## TaFeSn in F-43m, cubic
r2SCAN results
volumetric mass density: 10.89 g/cm³
decomposition energy ΔEd (compound minus competing phases): 113 meV/atom
cohesive energy (E_coh): 5.24 eV atom⁻¹
density of states at the Fermi energy: 0.34 per eV per atom